First-principles data

According to transition-state theory on r²SCAN+rVV10, the reaction N-H* + HfCp2Cl2 → N-Hf(C5H5)2Cl* + HCl (HfCp2Cl2 = dichlorobis(cyclopentadienyl)hafnium) at a full inhibitor layer of acetic acid (bound by AcOH + NH2* → C2H3O2* + NH3; 4.3 per nm²), less one molecule per cell, on amorphous Si3N4 with 4.3 NH2 and 4.3 NH per 100 Å² of surface (1.16 nm² surface unit cell, gas-phase pressure of 10 Pa) (remark: not checked against measurements; a spectator ligand has slipped on or left its metal; its edge-sharing tetrahedra may be unusually reactive; one patch of a glass that a learned potential made; the slab has a lower form; with estimated vibrations) has a log10 of the net rate per site in s⁻¹, ignoring competing reactions (150 °C) of -26.3, a log10 of the net rate per site in s⁻¹, ignoring competing reactions (250 °C) of -21.8 and a log10 of the net rate per site in s⁻¹, ignoring competing reactions (350 °C) of -18.7.

At the transition-state theory on ωB97M-V//r²SCAN+rVV10 level, the reaction O-H* + MoO2Cl2 → O-MoO2Cl* + HCl at a full inhibitor layer of ethanol (bound by EtOH + OH* → C2H5O* + H2O; 3.4 per nm²), less one molecule per cell, on amorphous SiO2 with 4.1 OH per nm² (1.45 nm² cell, gas at 10 Pa) (remark: not checked against measurements; one patch of a glass that a learned potential made; the slab has a lower form; with estimated vibrations) shows a log10 of the net rate per site in s⁻¹, ignoring competing reactions (250 °C) of -0.2, a log10 of the net rate per site in s⁻¹, ignoring competing reactions (400 °C) of -0.2 and a log10 of the net rate per site in s⁻¹, ignoring competing reactions (550 °C) of -0.2.

According to transition-state theory on HSE06-D3(BJ)//r²SCAN+rVV10, the reaction [C2H5O]* + HfI4 → I* + [C2H5O]HfI3 at a full inhibitor layer of ethanol (bound by EtOH + OH* → C2H5O* + H2O; 5.9 per nm²) on amorphous HfO2 with 6.7 OH per nm² (1.19 nm² cell, gas at 10 Pa) (remark: not checked against measurements; from a constrained structure, not a true saddle; in the adsorbed product the ligand only bridges to the surface; one patch of a glass that a learned potential made; other bonds change too; the products lie above the transition state; with estimated vibrations) has a log10 of the net rate per site in s⁻¹, ignoring competing reactions (150 °C) of 4.0, a log10 of the net rate per site in s⁻¹, ignoring competing reactions (250 °C) of 3.9 and a log10 of the net rate per site in s⁻¹, ignoring competing reactions (350 °C) of 3.8.

According to transition-state theory on r²SCAN+rVV10, the reaction O-H* + MoO2Cl2 → O-MoO2Cl* + HCl at a full inhibitor layer of 2,2,6,6-tetramethyl-3,5-heptanedione (enol) (bound by Hthd + OH* → C11H19O2* + H2O; 1.8 per nm²), less one molecule per cell, on amorphous Al2O3 with 7.2 OH per nm² (1.11 nm² cell, gas at 10 Pa) (remark: not checked against measurements; one patch of a glass that a learned potential made; the slab has a lower form; with estimated vibrations) has a log10 of the net rate per site in s⁻¹, ignoring competing reactions (250 °C) of 4.2, a log10 of the net rate per site in s⁻¹, ignoring competing reactions (400 °C) of 4.2 and a log10 of the net rate per site in s⁻¹, ignoring competing reactions (550 °C) of 4.1.

According to transition-state theory on rev-vdW-DF2//r²SCAN+rVV10, the reaction CoCp2 → C10H9Co* + H* (by C-H scission; CoCp2 = bis(cyclopentadienyl)cobalt) on bare Ru(0001) slab (1.01 nm² surface unit cell, gas-phase pressure of 10 Pa) (remark: this method missed its lab check on sticking probabilities; assumes that the H is carried off) has a log10 of the net rate per site in s⁻¹, ignoring competing reactions (150 °C) of 4.3, a log10 of the net rate per site in s⁻¹, ignoring competing reactions (250 °C) of 4.2, a log10 of the net rate per site in s⁻¹, ignoring competing reactions (350 °C) of 4.2 and a log10 of the net rate per site in s⁻¹, ignoring competing reactions (450 °C) of 4.2.

At the transition-state theory on r²SCAN+rVV10 level, the reaction MoOCl4 → MoOCl3* + Cl* at a full inhibitor layer of pyridine (bound by pyridine → C5H4N* + ½ H2; 4.6 per nm²), less one molecule per cell, on bare Mo(110) (1.54 nm² cell, gas at 10 Pa) (remark: not checked against measurements; from a constrained structure, not a true saddle; the inhibitors move aside, over an unknown barrier; with estimated vibrations) shows a log10 of the net rate per site in s⁻¹, ignoring competing reactions (250 °C) of 4.2, a log10 of the net rate per site in s⁻¹, ignoring competing reactions (400 °C) of 4.1 and a log10 of the net rate per site in s⁻¹, ignoring competing reactions (550 °C) of 4.1.

At the transition-state theory on rev-vdW-DF2//r²SCAN+rVV10 level, the reaction HfCl4 → HfCl3* + Cl* at a full inhibitor layer of aniline (bound by aniline → C6H6N* + H*; 4.5 per nm²) on bare C54-TiSi2(001) (1.57 nm² cell, gas at 10 Pa) (remark: not checked against measurements; from a constrained structure, not a true saddle; the inhibitors move aside, over an unknown barrier; the product can fall back, so it assumes a further step that takes 1 s; the slab has a lower form; the top may be a constrained point on the way into the layer; with estimated vibrations) shows a log10 of the net rate per site in s⁻¹, ignoring competing reactions (150 °C) of -32.9, a log10 of the net rate per site in s⁻¹, ignoring competing reactions (250 °C) of -29.3 and a log10 of the net rate per site in s⁻¹, ignoring competing reactions (350 °C) of -26.8.

At the transition-state theory on rev-vdW-DF2//r²SCAN+rVV10 level, the reaction O-H* + SiMe3(NMe2) → O-SiMe3* + HNMe2 (SiMe3(NMe2) = (dimethylamino)trimethylsilane) on OH/H-terminated Si(100)-(2×1) (one of each per dimer, all OH on the same side of the dimer row) (1.18 nm² surface unit cell, gas-phase pressure of 10 Pa) (remark: this method missed its lab check on sticking probabilities) shows a log10 of the net rate per site in s⁻¹, ignoring competing reactions (150 °C) of -1.0, a log10 of the net rate per site in s⁻¹, ignoring competing reactions (250 °C) of -1.3, a log10 of the net rate per site in s⁻¹, ignoring competing reactions (350 °C) of -1.5 and a log10 of the net rate per site in s⁻¹, ignoring competing reactions (450 °C) of -1.6.

According to transition-state theory on rev-vdW-DF2//r²SCAN+rVV10, the reaction [C5H14NSi]* + AlMe3 → Me* + [C5H14NSi]AlMe2* (AlMe3 = trimethylaluminium) at a full inhibitor layer of (dimethylamino)trimethylsilane (bound by SiMe3(NMe2) → SiC5H14N* + ½ H2; 2.0 per nm²) on bare W(110) slab (1.48 nm² surface unit cell, gas-phase pressure of 10 Pa) (remark: not checked against measurements; from a constrained structure, not a true saddle; other bonds change too; the product can fall back, so it assumes a further step that takes 1 s; with estimated vibrations) has a log10 of the net rate per site in s⁻¹, ignoring competing reactions (150 °C) of 0.7, a log10 of the net rate per site in s⁻¹, ignoring competing reactions (250 °C) of -2.1 and a log10 of the net rate per site in s⁻¹, ignoring competing reactions (350 °C) of -4.2.

According to transition-state theory on r²SCAN+rVV10, the reaction Ru(tmm)(CO)3 → Ru(tmm)(CO)2* + CO (Ru(tmm)(CO)3 = tricarbonyl(trimethylenemethane)ruthenium) at a full inhibitor layer of butylphosphonic acid (bound by BuPO3H2 + OH* → PC4H10O3* + H2O; 4.5 per nm²) on m-ZrO2(-111) hydroxylated with 4.5 bridging OH nm⁻² (1.33 nm² surface unit cell, gas-phase pressure of 10 Pa) (remark: not checked against measurements; a surface atom is drawn up, over an unknown barrier; from a constrained structure, not a true saddle; the final products' energy is unknown; the reference layer relaxed to a lower form; with estimated vibrations) has a log10 of the net rate per site in s⁻¹, ignoring competing reactions (150 °C) of -94.9, a log10 of the net rate per site in s⁻¹, ignoring competing reactions (250 °C) of -76.9 and a log10 of the net rate per site in s⁻¹, ignoring competing reactions (350 °C) of -64.7.

At the transition-state theory on rev-vdW-DF2//r²SCAN+rVV10 level, the reaction ZnEt2 → C4H9Zn* + H* (by C-H scission, on the surface's metal atoms; ZnEt2 = diethylzinc) on bare TiN(100) surface (1.16 nm² surface unit cell, gas-phase pressure of 10 Pa) (remark: this method missed its lab check on sticking probabilities; assumes that the H is carried off) shows a log10 of the net rate per site in s⁻¹, ignoring competing reactions (150 °C) of -9.7, a log10 of the net rate per site in s⁻¹, ignoring competing reactions (250 °C) of -8.0, a log10 of the net rate per site in s⁻¹, ignoring competing reactions (350 °C) of -6.8 and a log10 of the net rate per site in s⁻¹, ignoring competing reactions (450 °C) of -5.9.

At the transition-state theory on HSE06-D3(BJ)//r²SCAN+rVV10 level, the reaction O-H* + Si(nPr)(OMe)3 → O-Si(nPr)(OMe)2* + MeOH (Si(nPr)(OMe)3 = trimethoxy(propyl)silane) on Cu2O(100) with a bridging OH density of 5.6 nm⁻², as a model of the native oxide on Cu (1.43 nm² surface unit cell, gas-phase pressure of 10 Pa) (remark: r2SCAN+rVV10 missed its lab check on sticking probabilities) shows a log10 of the net rate per site in s⁻¹, ignoring competing reactions (150 °C) of -4.1, a log10 of the net rate per site in s⁻¹, ignoring competing reactions (250 °C) of -4.3, a log10 of the net rate per site in s⁻¹, ignoring competing reactions (350 °C) of -4.3 and a log10 of the net rate per site in s⁻¹, ignoring competing reactions (450 °C) of -4.4.

At the transition-state theory on optB88-vdW//r²SCAN+rVV10 level, the reaction [C2H3O2]* + Ru(EtCp)2 → EtCp* + [C2H3O2]Ru(EtCp)* (Ru(EtCp)2 = bis(ethylcyclopentadienyl)ruthenium) at a full inhibitor layer of acetic acid (bound by AcOH + OH* → C2H3O2* + H2O; 5.7 per nm²) on native cobalt oxide, modelled as wurtzite CoO(0001) with 5.7 bridging OH/nm² (1.40 nm² surface unit cell, gas-phase pressure of 10 Pa) (remark: not checked against measurements; from a constrained structure, not a true saddle; the final products' energy is unknown; this method nearly closes the oxide's gap; with estimated vibrations) shows a log10 of the net rate per site in s⁻¹, ignoring competing reactions (150 °C) of -42.8, a log10 of the net rate per site in s⁻¹, ignoring competing reactions (250 °C) of -34.9 and a log10 of the net rate per site in s⁻¹, ignoring competing reactions (350 °C) of -29.5.

At the transition-state theory on r²SCAN+rVV10 level, the reaction O-H* + Ru(EtCp)2 → O-Ru(EtCp)* + EtCpH (Ru(EtCp)2 = bis(ethylcyclopentadienyl)ruthenium) at a full inhibitor layer of butanethiol (bound by BuSH + OH* → C4H9S* + H2O; 3.1 per nm²), less one molecule per cell, on amorphous Ta2O5 surface bearing 4.7 OH groups per nm² (1.27 nm² surface unit cell, gas-phase pressure of 10 Pa) (remark: not checked against measurements; no saddle was found; one patch of a glass that a learned potential made; the products lie above the transition state; the slab has a lower form; with estimated vibrations) shows a log10 of the net rate per site in s⁻¹, ignoring competing reactions (150 °C) of -8.5, a log10 of the net rate per site in s⁻¹, ignoring competing reactions (250 °C) of -5.2 and a log10 of the net rate per site in s⁻¹, ignoring competing reactions (350 °C) of -3.7.